DFT results

- Al0.7Si0.3O1.65 deposited on 4H-SiC: r²SCAN (remark: a learned potential made the glass) insulator density 2.523 g/cm3, optical dielectric constant of the insulator 2.377
- Zn0.1Ca0.9O deposited on silicon: r²SCAN (remark: a learned potential made the glass; this method failed its lab check) insulator density 3.165 g/cm3, optical dielectric constant of the insulator 3.409
- Al0.9Ti0.1O1.55 deposited on gallium nitride: r²SCAN (remark: a learned potential made the glass) insulator density 2.996 g/cm3, optical dielectric constant of the insulator 2.856
- Al0.9Y0.1O0.91N0.39 deposited on 4H-SiC: r²SCAN (remark: a learned potential made the glass) insulator density 3.311 g/cm3, optical dielectric constant of the insulator 3.376
- Mg0.2Sr0.8O deposited on 4H-SiC: r²SCAN (remark: a learned potential made the glass) insulator density 4.184 g/cm3, optical dielectric constant of the insulator 3.293
- alumina deposited on InGaSb2: r²SCAN (remark: a learned potential made the glass; this method failed its lab check) insulator density 3.015 g/cm3, optical dielectric constant of the insulator 2.713
- Al0.8Ta0.2O1.7 deposited on silicon: r²SCAN (remark: a learned potential made the glass; this method failed its lab check) insulator density 4.182 g/cm3, optical dielectric constant of the insulator 2.951
- Nb2Zr2O9 deposited on gallium nitride: r²SCAN (remark: a learned potential made the glass) insulator density 4.504 g/cm3, optical dielectric constant of the insulator 4.308